{"compound": "YCuW2O8", "space_group": "P2/c, No. 13", "method": "r2SCAN", "Y-site V_zz [×10²¹ V/m²]": 6.82, "electric field gradient asymmetry η at the yttrium nucleus": 0.87, "Cu-site V_zz [×10²¹ V/m²]": 2.62, "electric field gradient asymmetry η at the copper nucleus": 0.67, "magnitude of the Cu quadrupole coupling constant [MHz]": 13.9, "max. NQR freq. (Cu) [MHz]": 7.46}
{"compound": "GaC3H7S2", "space_group": "P-1, No. 2", "method": "r2SCAN+rVV10", "Ga-site V_zz [×10²¹ V/m²]": -17.4, "electric field gradient asymmetry η at the gallium nucleus": 0.28, "magnitude of the Ga quadrupole coupling constant [MHz]": 71.9, "max. NQR freq. (Ga) [MHz]": 36.4}
{"compound": "ScMg2Rh3", "space_group": "P-3m1, No. 164", "method": "r2SCAN", "Sc-site V_zz [×10²¹ V/m²]": 0.64, "electric field gradient asymmetry η at the scandium nucleus": 0.00, "magnitude of the Sc quadrupole coupling constant [MHz]": 3.38, "max. NQR freq. (Sc) [MHz]": 0.724, "Mg-site V_zz [×10²¹ V/m²]": -0.11, "electric field gradient asymmetry η at the magnesium nucleus": 0.00}
{"compound": "ZrGeSb", "space_group": "P4/nmm", "method": "r2SCAN", "Zr-site V_zz [×10²¹ V/m²]": -1.52, "electric field gradient asymmetry η at the zirconium nucleus": 0.00, "magnitude of the Zr quadrupole coupling constant [MHz]": 6.49, "max. NQR freq. (Zr) [MHz]": 1.95, "Ge-site V_zz [×10²¹ V/m²]": -17.3, "electric field gradient asymmetry η at the germanium nucleus": 0.00}